| Crystal | Symmetry | System | Method | Remark | Result |
|---|---|---|---|---|---|
| 4H-SiC | P63mc | B on C's site next to interstitial H, 4H polytype, charge 0, on the C site with 4 Si at 1.89 Å, atom: C with 4 Si at 1.87 to 1.89 Å, 3.1 Å from the defect | HSE06 ΔSCF on r2SCAN geometries | such values missed their lab check | core-level C 1s binding-energy shift (relative to the same site in the perfect crystal) -0.08 eV; core-level C 1s binding-energy shift (relative to the mean over C's sites in the perfect crystal) -0.05 eV |
| reaction acac* + HI* → Hacac* + I* on Ru(0001) | - | Hacac: acetylacetone (enol), acac: acetylacetonate | harmonic transition-state theory on rev-vdW-DF2 | this method missed its lab check on barriers | log10 of the backward rate constant in s⁻¹ (300 °C, per site at unit coverages) -1.4 |
| reaction Rh(EtCp)(cod)(g) + 15 HCOOH(g) → Rh(s) + 30 CO(g) + 51/2 H2(g) | - | cod: 1,5-cyclooctadiene | ωB97M(2) with measured sublimation enthalpies | the same calculation in ωB97M-V missed its lab check | reaction enthalpy at 298 K 23.74 eV |
| protolytic elimination of CH₄ from Ga(CH₃)₃ + H₂O₂ to form Ga(CH₃)₂(OOH) in the gas phase | - | - | transition-state theory with Eckart tunneling on PW6B95-D3(BJ)//ωB97X-D3(BJ) | the same calculation in ωB97M-V missed its lab check on rates | log10 of the rate constant in cm³ molecule⁻¹ s⁻¹ (100 °C, high-pressure limit) -18.9; log10 of the rate constant in cm³ molecule⁻¹ s⁻¹ (200 °C, high-pressure limit) -17.9; log10 of the rate constant in cm³ molecule⁻¹ s⁻¹ (300 °C, high-pressure limit) -17.1; log10 of the rate constant in cm³ molecule⁻¹ s⁻¹ (400 °C, high-pressure limit) -16.6 |
| clean (010)-oriented NiSi surface (Pnma convention, b shorter than a and c) | - | C atom (bonded to O and Co; one of 2 alike) of intact adsorbed Co(CO)3(NO), surface coverage 0.89 nm⁻² | RPBE ΔSCF on r2SCAN+rVV10 geometries | not checked against measurements; the thin slab distorts; the surface is metastable, as it has a lower form; partly dissociated, with a bond stretched by over 18%; a bond of the surface opens | core-level C 1s binding-energy shift (relative to C bonded to O and Co in gaseous Co(CO)3(NO), after adding the adsorbate-free surface's work function) -2.78 eV |
| gas-phase reaction Zr(NMe2)(OH)3 → Zr(OH)3 + NMe2 | - | - | PBE0-D3(BJ) | - | Zr-N distance to the leaving ligand in the reactant 2.031 Å; total Wiberg-Mayer bond order to the leaving ligand 0.97; relaxed force constant of the bond that breaks 302 N/m; Bader charge on the leaving ligand in the reactant -0.57 e; electronic dissociation energy to unrelaxed fragments 381 kJ/mol |
| wurtzite AlN:Y with 8.33% cation substitution and Y columns running along the c axis | - | free of stress, Al₄₄Y₄N₄₈ per cell, coherent 180° polarization switching through the hexagonal layered form | r2SCAN+rVV10 | - | volume per cation site (at the transition state) 20.71 Å³; c/a ratio (at the transition state) 1.296; computed band gap (at the transition state) 3.20 eV |
| bare TiN(100) surface | - | reaction [C4H9S]* + WF6 → F* + [C4H9S]WF5 at a full inhibitor layer of butanethiol (bound by BuSH → C4H9S* + ½ H2; 5.6 per nm²), cell footprint 1.78 nm² | optB88-vdW//r2SCAN+rVV10 | not checked against measurements; in the adsorbed product the ligand only bridges to the surface; other bonds change too; the reference layer relaxed to a lower form | reaction energy (from the separated reactants to the adsorbed products) 0.64 eV |
| gas-phase dissociative electron attachment e⁻ + SiHMe(OEt)2 → SiHMe(OEt)⁻ + OEt | - | - | B2GP-PLYP-D3(BJ)//ωB97X-D3(BJ) | not checked against measurements; a structure keeps a stray imaginary mode | thermochemical threshold energy at 0 K 4.14 eV |
| SiO₂ (amorphous, 4.1 surface OH per nm²) | - | Hf atom (in Br2Hf; bonded to 2 Br, and to 2 O of the surface) of the adsorbed product of the step O-H* + O-HfBr3* → (O)2HfBr2* + HBr (earlier: HfBr4 binds at O-H and loses Br as HBr), surface coverage 0.69 nm⁻² | r2SCAN ΔSCF on r2SCAN+rVV10 geometries | its lab check passed, but had no case like this; one small patch, and a learned potential made the glass; the surface is metastable, as it has a lower form; its calibration, in a metal, may not carry over; the product may have lower forms; less sure for a transition metal in a compound | core-level Hf 4f7/2 binding energy (from the vacuum level of the adsorbate-free surface, calibrated to one measured line) 23.17 eV |
| amorphous In2O3 | - | In atom (bonded to 6 O; 3.87 Å from the defect) at an O vacancy holding one H (charge -1; as H on metal; the missing O was bonded to 3 In; nearest metals In at 1.8 Å, In at 1.9 Å, In at 2.2 Å, In at 3.5 Å and In at 3.5 Å) | r²SCAN | such values missed their lab check, which had only other elements; a learned potential made the glass; it may ionize in a larger cell; metals trap two of the electrons, and in HSE06 such forms are almost never as stable as charge +1 | quadrupole coupling C_Q of ¹¹⁵In 320 MHz; field-gradient asymmetry η 0.27 |
| rock-salt zirconium mononitride | - | H hopping between interstitial positions, path: the lowest for long-range travel | r²SCAN | not checked against measurements | migration barrier 1.32 eV; migration volume (positive if pressure raises the barrier) 2.1 Å³; slope of the migration barrier with tensile biaxial strain in the (001) plane (minimum over orientations) -145 meV/%; slope of the migration barrier with tensile biaxial strain in the (001) plane (maximum over orientations) -8 meV/%; slope of the migration barrier with tensile strain under uniaxial stress along [100] (minimum over orientations) -60 meV/%; slope of the migration barrier with tensile strain under uniaxial stress along [100] (maximum over orientations) 53 meV/% |
| gaseous Ru(CO)2(OH2) | - | name: aquadicarbonylruthenium | ωB97M-V//ωB97X-D3(BJ) | not checked against measurements | adiabatic electron affinity 0.64 eV |
| amorphous InGaZnO4 of low density (5.53 g/cm³) | - | O atom (bonded to 3 In and 1 Zn; 3.42 Å from the defect) at an O vacancy (charge 0; the missing O was bonded to 1 In, 1 Ga and 1 Zn; nearest metals Zn at 2.2 Å, In at 2.2 Å, Ga at 2.6 Å, Zn at 3.2 Å and Zn at 3.3 Å) | HSE06 on r2SCAN geometries | such values missed their lab check; a learned potential made the glass; it may ionize in a larger cell | quadrupole coupling C_Q of ¹⁷O -1.96 MHz |
| polar Pca2₁ Hf₀.₅Zr₀.₅O₂ containing Ba on 3.12% of cation sites together with compensating O-site vacancies on 1.56% of O sites | - | (001) film, -3% biaxial strain, Zr₁₆Hf₁₅BaO₆₃ SQS cell, single domain, axis 1 = long axis, axis 3 ∥ P (fluorite reference) | LDA | not checked against measurements | elastic constant C11 463 GPa; elastic constant C22 364 GPa; elastic constant C33 404 GPa; elastic constant C23 149 GPa; elastic constant C13 155 GPa; elastic constant C12 216 GPa |
| monoclinic (P21/c) HfO2 with Pb on 6.25% of the cation sites and compensating vacancies on 3.12% of the O sites | - | stress-free, one quasi-random Hf30Pb2O62 cell | r2SCAN+rVV10 | - | mean Bader charge of Pb 1.34 e; mean Bader charge of Hf 2.71 e; mean Bader charge of O -1.36 e |